B3 AlP
functional: SevenNet-0 (machine-learned potential)
empirically predicted hardness HV: 4.632 GPa
polycrystalline longitudinal sound velocity: 7.415 km s⁻¹
S-wave velocity of the polycrystalline material: 3.645 km s⁻¹
elastic Debye temperature θD: 442.8 K
experiment: microindentation hardness = 5.5 GPa, Debye temperature = 687 K (300 K)

GaSb
functional: DFT-PBEsol
empirically predicted hardness HV: 4.636 GPa
polycrystalline longitudinal sound velocity: 4.075 km s⁻¹
S-wave velocity of the polycrystalline material: 2.350 km s⁻¹
elastic Debye temperature θD: 254.0 K
experiment: Knoop hardness = 4.4 GPa, longitudinal speed of sound = 4.26 km/s (298 K), transverse speed of sound = 2.52 km/s, Debye temperature = 269 K